Calculated properties

According to Boltzmann equation in r²SCAN+rVV10, with Sn's mass set to 72.6, SnSc2Te4 (C2/m) (temperature: 300, mass of: Sn, mass: 72.6) (remark: without scattering by electrons) has a b-axis lattice thermal conductivity at 300 K (BTE, r2SCAN) with the atomic mass of one element changed of 2.08 W/m·K and a lattice thermal conductivity along the c axis at 300 K (BTE, r2SCAN, one element's mass modified) of 1.49 W/m·K. At the phonons alone in r²SCAN, at 300 K level, MoTiAs2 (Pmc2_1) shows a r2SCAN electron mean free path at 300 K, including any spin-orbit correction of 4.7 nm and a ρph(300 K) of 82.82 μΩ·cm. At the r²SCAN, Reuss's bound at 300 K level, TaNi4Al3 (R-3m) shows a BR (300 K, r2SCAN) of 179.3 GPa. At the Boltzmann equation in the hybrid HSE06, with Zn's mass set to 28 level, BeZnSi2N4 (I-4) (temperature: 300, grain: 20, mass of: Zn, mass: 28.0) shows a ⟨κl⟩ (300 K, BTE, HSE06, one element assigned a different mass) of 79.25 W/m·K, a phonon thermal conductivity κph in the best heat-conducting direction at 300 K from HSE06 Boltzmann transport, with the mass of one atomic species altered of 90.56 W/m·K, a smallest principal value of the HSE06 BTE lattice thermal conductivity tensor at 300 K with the mass of one element artificially altered of 73.59 W/m·K, a phonon thermal conductivity anisotropy (highest/lowest direction) at 300 K from the Boltzmann equation in HSE06, with mass substitution on one element of 1.23, an average isotopically pure lattice thermal conductivity at 300 K (BTE, HSE06, atomic mass of one element changed) of 83.10 W/m·K and an average phonon linewidth-to-frequency ratio at 300 K from the HSE06 Boltzmann transport equation with the mass of one element altered of 0.34 %. According to perturbation theory (r²SCAN), GeO (P212121) has an electronic contribution to the dielectric constant as entered in AMSET of 6.4. According to r²SCAN+rVV10, the (001) surface of HgAg2SiTe3S (Cm) has a γ_surf of 0.34 J m⁻². According to r²SCAN, IrLaO3 (Pnma) has a crystal density of 9.89 g/cm^3, an energy relative to the most stable decomposition products of 75 meV per atom and an E_coh of 6.15 eV atom⁻¹. At the Boltzmann equation in the hybrid HSE06 level, InMg2N (P6_3/mmc) (remark: without scattering by electrons; metallic, and in good metals electrons carry most of the heat; the lattice part leaves out scattering by electrons, so may be too high) shows a Wiedemann–Franz estimate of the electron thermal conductivity in r2SCAN at 300 K of 18.00 W/m·K, a max-to-min anisotropy ratio of the phonon thermal conductivity at 300 K from HSE06 BTE calculations of 4.87, a smallest eigenvalue of κ_lat (HSE06, phonon BTE, T = 300 K) of 2.00 W/m·K and an orientation-averaged phonon thermal conductivity at 300 K calculated with the HSE06 hybrid functional of 7.2 W/m·K. According to r²SCAN, CsPbF3 (R3c) has a net magnetic moment μ of 0.00 μB/atom. At the HSE06 level, Cu2Sr2O5 (Pbam) shows a formation energy from the elements of -1.47 eV atom⁻¹. According to r²SCAN, In3YN4 (Cm) has a crystal density of 6.26 g/cm^3, an energy relative to the most stable decomposition products of 81 meV per atom and an E_coh of 4.29 eV atom⁻¹. According to r²SCAN+rVV10, Cd3Te2Se (Cc) (temperature: 300) has a κL along c at 300 K (r2SCAN-BTE) of 3.60 W/m·K. At the r²SCAN level, the (001) surface of Mg3CaO4 (Imm2) shows a γ_surf of 1.01 J m⁻². According to r²SCAN+rVV10, In2Te2Se (Cc) has a net magnetic moment μ of 0.00 μB/atom. According to r²SCAN+rVV10, ZrTeS (P-3m1) (temperature: 300) has a 4ph scattering rate Γ_4ph normalised by the total rate for heat-carrying modes at 300 K (BTE with r2SCAN force constants) of 5.3 % and a MFP below which phonons contribute 50% of κ_lat at 300 K (r²SCAN, BTE) of 51.6 nm. According to the Boltzmann equation for a metal (r²SCAN, scaled by Ziman's formula, with PBEsol's spin-orbit correction), IrMg2Lu (Cmcm) has a phonon-limited resistivity at 77 K from the Ziman formula (r2SCAN, including any spin-orbit correction) of 4.38 μΩ·cm. According to r²SCAN, CuSc2Si2 (C2/m) (remark: the magnetic order is undecided) has a net magnetic moment μ of 0.08 μB/atom. At the r²SCAN level, (C5H5NBr)(BF4) (C2/c) shows a bulk modulus B0 of 13 GPa. According to r²SCAN, the (111) surface of CrAl3 (Pm-3m) has a γ_surf of 1.14 J m⁻². According to r²SCAN, Bi2MgSnO6 (P21/c) has a modulus of elasticity in shear of 69 GPa and a Young's modulus of 179 GPa. At the r²SCAN level, Al6CuRu5 (P-3m1) shows an atomic volume of 13.2 Å³/atom. According to r²SCAN+rVV10, the (110) surface of CuCs2O2 (I4/mmm) has an electron work function of 3.12 eV. At the r²SCAN+rVV10 level, CuAu-ordered GaSb0.5As0.5 (P-4m2) shows a crystal density of 5.49 g/cm^3, an energy relative to the most stable decomposition products of 35 meV per atom and an E_coh of 3.27 eV atom⁻¹. At the r²SCAN level, MnRb3H5 (I4/mcm) shows a crystal density of 2.79 g/cm^3, an energy relative to the most stable decomposition products of -16 meV per atom and an E_coh of 2.14 eV atom⁻¹. At the r²SCAN level, Ca3Re4Ge4 (I-43m) shows a maximum local magnetic moment of 0.35 Bohr magnetons, a magnetisation μ0M of 0.00 T, an absolute spin polarisation at the Fermi level of 0.00 % and an energy gain of the FM state over the most stable alternative spin configuration of -9 meV per magnetic atom. At the Eliashberg theory (on r²SCAN's linear response, with PBEsol's spin-orbit correction) level, Sc4Sb3S (Cmmm) shows a Sommerfeld coefficient γ (r2SCAN, SOC-corrected where applicable) of 7.05 mJ/(mol K²), an anisotropic Eliashberg Tc (r2SCAN, with any spin-orbit correction) of 0.0 K, a λ of 0.23, a Tc from the isotropic Eliashberg equations using r2SCAN with any SOC correction applied of 0.0 K, a product λ⟨ω²⟩ of EPC constant and mean square phonon frequency in r2SCAN, with any SOC correction of 106 meV² and a r2SCAN logarithmically averaged phonon energy ħω_log, with the spin-orbit coupling correction if any of 18.7 meV. At the Eliashberg theory (on r²SCAN's linear response, with PBEsol's spin-orbit correction) level, Ta3SiN (Cmcm) shows a coherence length ξ of the defect-free superconductor from r2SCAN, with any correction for spin-orbit interaction of 184 nm, a product λ⟨ω²⟩ of EPC constant and mean square phonon frequency in r2SCAN, with any SOC correction of 469 meV² and a r2SCAN logarithmically averaged phonon energy ħω_log, with the spin-orbit coupling correction if any of 19.2 meV. According to HSE06, Pb3BaO4 (P-62c) has an atomic volume of 21.3 Å³/atom. According to G₀W₀@r²SCAN (with r²SCAN's spin-orbit coupling added), InLuO3 (P6_3cm) has a computed minimum direct band gap (G0W0+SOC) of 3.86 eV and a computed G₀W₀+SOC gap difference Eg(direct) − Eg(fundamental) of 0.18 eV. According to r²SCAN, for the best-conducting or the mean polarisation, TaZrC2 (I4_1/amd) (remark: above a zero of ε1 at 1.85 eV that is too damped to count) has an Epl of the lowest plasmon mode (best-conducting or average polarization) of 17.41 eV. At the r²SCAN level, Ti2MgO5 (C2/c) shows a crystal density of 3.95 g/cm^3, an energy relative to the most stable decomposition products of 23 meV per atom and an E_coh of 6.41 eV atom⁻¹. Experimentally, Ti2MgO5 (Cmcm) has a density of 3.66 g/cm³ (theoretical full density). At the r²SCAN level, Cd2Ag3 (Fdd2) shows a r2SCAN square-wire resistivity ρ (w = 8 nm, T = 300 K, any SOC correction included) of 17.6 μΩ·cm, a Drude relaxation time at 300 K (r2SCAN, with any spin-orbit correction) of 16.1 fs, a phonon-limited resistivity at 77 K from the Ziman formula (r2SCAN, including any spin-orbit correction) of 1.26 μΩ·cm, a plasma frequency ωp (r²SCAN, with any spin-orbit correction) of 7.23 eV, a phonon-limited TCR at 300 K (r2SCAN, including any SOC correction) of 0.342 % per K and a resistivity along the most resistive direction divided by that along the least resistive (r²SCAN, any spin-orbit correction included) of 1.13.